- 4H-SiC(0001), with one OH on each top Si atom, ordered monolayer of the aminosilane C10H12F5NSi (O-H* + R-SiMe2(NMe2) → O-SiMe2R* + HNMe2, R = pentafluorophenyl), 3.05 molecules per nm², 2 per cell: rev-vdW-DF2 (remark: this kind of calculation missed its lab check; on the hexagonally stacked one of this polytype's two terraces) SAM thickness (uncoated surface's top atom to molecules' top atom, H atoms excluded) 6.9 Å